Formula; Symmetry; Case; Theory; Remark; Result
β-Si3N4(0001) with 6.0 F and 6.0 NH per nm²; -; reaction Si* + F* + Ga(NMe2)3(g) → Si(NMe2)* + GaF(NMe2)2(g) at a top Si atom (originally bonded to 3 N and 1 F), 1.50 nm² cell; r²SCAN+rVV10; not checked against measurements; reaction energy of the ligand's uptake 0.25 eV
Bi⁺ production in the gas phase through e⁻ + BiS → Bi⁺ + S + 2e⁻; -; -; r²SCAN-D4//ωB97X-D3(BJ); "not checked against measurements; an atom's spin-orbit lowering may be too small"; thermochemical threshold energy at 0 K 10.86 eV
threefold-coordinated Si atom with one dangling bond and three Si neighbours, near the interface between Si2N2O and Si(001); -; 1.0 Å into the Si from interface 2, total charge +1, reaction: Si-H + H in a bond of the channel → bare Si + H2; HISS + transition-state theory with a kT/h prefactor; "one path at one site in one model; the H2 is bound to the site; the reactants have a lower arrangement; the same calculation in HSE06 missed its lab check"; "log10 of the zero-point-corrected forward rate per second (at 125 °C) 2.1; log10 of the zero-point-corrected forward rate per second (at 400 °C) 6.8"
F/Mo(110) (single adatom); -; -; transition-state theory on RPBE with r²SCAN+rVV10's prefactor; "the same calculation in r2SCAN+rVV10 missed its lab check on barriers; only a scale, as the barrier is under 3 kT"; "rate per path of hopping in the easiest direction (25 °C) 3.2e+12 s⁻¹; rate per path of hopping in the easiest direction (100 °C) 3.4e+12 s⁻¹; rate per path of hopping in the easiest direction (250 °C) 3.5e+12 s⁻¹; rate per path of hopping in the easiest direction (400 °C) 3.7e+12 s⁻¹"
N2(ads) on Rh(111); -; -; optB88-vdW//rev-vdW-DF2; the same calculation in rev-vdW-DF2 missed its lab check; "adsorption energy (negative if bound) -0.63 eV; formation energy (against NH3(g) and H2(g)) 0.92 eV"
diamond-cubic Ge; Fd-3m; P on Ge's site next to P on Ge's site, in its lowest form at each charge; HSE06; -; "relaxation volume (charge 0) -1.7 Å³; slope of the formation energy with tensile biaxial strain in the (001) plane (charge 0) 10 meV/%; slope of the formation energy with tensile strain under uniaxial stress along [110] (charge 0, minimum over orientations) -61 meV/%; slope of the formation energy with tensile strain under uniaxial stress along [110] (charge 0, maximum over orientations) 71 meV/%"
CH3C(C)C adsorbed on Ru(0001); -; -; optB88-vdW//rev-vdW-DF2; the same calculation in rev-vdW-DF2 missed its lab check; formation energy (against CH4(g) and H2(g)) 3.73 eV
gas-phase reaction Mo(OtBu)6 + NH3 → Mo(NH2)(OtBu)5 + tBuOH; -; -; transition-state theory on r²SCAN-D4//PBE0-D3(BJ); "not checked against measurements; the barrier from the reactants' complex may be much higher"; "log10 of the rate per molecule in s⁻¹ under 100 Pa of the co-reactant (200 °C) -19.1; log10 of the rate per molecule in s⁻¹ under 100 Pa of the co-reactant (300 °C) -15.6; log10 of the rate per molecule in s⁻¹ under 100 Pa of the co-reactant (400 °C) -13.2"